First-principles data

Calculations on ZnAl4Sb4S [R3m, No. 160] (keeping the ZnAl4As4S lattice) with MVS yield a calculated band gap of 0.79 eV.
With HLE16, we obtain for Pb3Ge3S2Se4 [P-3m1, No. 164] a calculated band gap of 0.87 eV.
With PBE0, we obtain for V2CoIrSi2 [P-4m2, No. 115] (keeping the Nb2CoIrSi2 lattice) a calculated band gap of 1.98 eV.
Calculations on TiRuBr6 [P-31m, No. 162] ((0001) biaxial strain, ε = -0.5%) with HSE06 yield a calculated band gap of 1.44 eV.
Calculations on La3Ag2NiGa2Sn [Cm, No. 8] with HSE06 yield a calculated band gap of 0.00 eV.
Calculations on Co6Mg3Al2Si [Immm, No. 71] (P = 4.5 GPa) with LDA yield a calculated band gap of 0.00 eV.
With PBEsol, we obtain for CuLi2InF6 [R3, No. 146] a calculated band gap of 0.00 eV.
With TM, we obtain for PtSe2O6F2 [P-3, No. 147] (keeping the PtS2O6F2 lattice) a calculated band gap of 0.00 eV.
Calculations on K2NiCl5 [I4mm, No. 107] (keeping the Rb2NiCl5 lattice) with PBEsol+DMFT yield a calculated band gap of 0.38 eV.
Calculations on CTe2 [Pbcn, No. 60] ((001) biaxial strain, ε = +2.4%) with HSE06+D3 yield a calculated band gap of 1.79 eV.
With HSE06, we obtain for Ni3Ag6InSb [Cm, No. 8] (-1% [010] uniaxial strain) a calculated band gap of 0.00 eV.
Calculations on SrPtSb [P63/mmc, No. 194] with rVV10 yield a calculated band gap of 0.00 eV.
With HSE06, we obtain for Zr3W3Ir2 [Pmm2, No. 25] (keeping the Zr3Nb3Ir2 lattice) a calculated band gap of 0.00 eV.
Calculations on V5Te4 [I4/m] (+2.25% shear strain between [001] and [110]) with optB88-vdW yield a calculated band gap of 0.00 eV.
With vdW-DF3-opt1, we obtain for Mg3Al2P4 [C2/c, No. 15] (P = 6 GPa) a calculated band gap of 1.14 eV.
With HSEsol, we obtain for InAl5P2As4 [Cm] (on the lattice of InAl5P2Sb4) a calculated band gap of 1.22 eV.